Computed values

Crystal & Space group & Case & Functional & WF [eV] \\
\hline
orthorhombic CoRuV2Ge2 & Pmn21, #31 & (100) surface plane, 9.4 Å film & DFT-r2SCAN & 4.70 \\
W2Ta & P-3m1 & (10-10) surface, 15.8 Å film & DFT-PBEsol & 4.28 \\